Simulation summary

WC predicts that NaTlO (sodium thallium oxide) [P6_3mc] (under biaxial strain of +1% in the (0001) plane, other dimensions fixed) has a directionally averaged hole effective mass (harmonic mean) of 1.648 m0.